Simulation summary

MoNiAs in P-62m, (10-10) surface, 20.6 Å film by LDA => work function 4.45 eV
Co2SnGe in P21/c, (001) surface, 8.1 Å film by r2SCAN => work function 4.47 eV
CoPt3Cu3(11-20) in No. 160, 5.3 Å film by PBEsol => work function 4.99 eV
SrCaAuAl(1 1 0) in No. 38, 10.9 Å film by HSE06 => work function 3.08 eV
Y2PtIn(1 1 0) in No. 123, 10.0 Å film by HSE06 => work function 3.35 eV
Pt4Cu3Sn(1 0 0) in No. 139, 4.0 Å film by r2SCAN => work function 4.98 eV
BaMnFeAs2(1 0 0) in No. 119, 7.9 Å film by HSE06 => work function 3.71 eV
Nb3MoAl2C2(11-20) in No. 156, 4.6 Å film by r2SCAN => work function 3.64 eV
CrIr2Pd(11-20) in No. 166, 8.0 Å film by MS-B86bl => work function 4.55 eV
Rh2Pd3, (0001) film, about 11 Å thick ({111} on the underlying cubic axes) by PBEsol+SOC => work function 5.41 eV
NiCu5Al6 in Cmmm, (010) surface, 6.2 Å film by HSE06 => work function 4.68 eV
CuZn3Ga(0 1 0) in No. 63, 5.7 Å film by LDA => work function 3.91 eV
Ba2AgSi(11-20) in No. 160, 4.6 Å film by HSE06 => work function 2.43 eV
Ta2Nb7 in C2/m, (010) surface, 7.0 Å film by r2SCAN => work function 4.69 eV
Zr6C3N2(1 1 0) in No. 12, 4.7 Å film by LDA => work function 3.21 eV
La2Pd6Al(10-10) in No. 164, 9.9 Å film by HSE06 => work function 3.13 eV
Ni3GeSi, (11-20) film, about 8 Å thick (on the ordered crystal's own axes), with Pd for the outermost Ge by r2SCAN => work function 5.00 eV
MgZr, (001) slab, about 10 Å thick ({100} on the underlying cubic axes), with Zn for the outermost Mg by EV93 => work function 3.25 eV
ZrAg2In(1 1 0) in No. 225, 7.1 Å film by HISS => work function 4.45 eV
Sr3ZnIn(0 1 0) in No. 63, 10.8 Å film by r2SCAN => work function 2.57 eV
Zr3IrRh2Zn3(10-10) in No. 189, 12.6 Å film by PBEsol => work function 4.02 eV
Mg2IrZn2(1 0 0) in No. 15, 9.1 Å film by r2SCAN-L => work function 2.76 eV
Pd6ZnSi(1 0 0) in No. 139, 10.1 Å film by HSE06 => work function 4.88 eV
LaAuAs(11-20) in No. 156, 4.4 Å film by r2SCAN => work function 4.06 eV